We ran DFT (r2SCAN) on the Nb-Ag-Co-Ni compound NbAgCoNi₃ (R3m, No. 160) and found that its electronic DOS in a window of about ±0.4 eV centered on the Fermi energy is 0.828 states/eV per atom, its VRH shear modulus G is 103.7 GPa, its E_Hill is 268.9 GPa, its maximum zone-centre phonon frequency ω_max of the modelled cell is 398.4 1/cm, its energy relative to the composition-weighted average of NbAgCo₄ and NbAgNi₄ in their F-43m forms is 46.05 meV per atom and its Voigt-Reuss-Hill Poisson ratio ν_VRH is 0.297.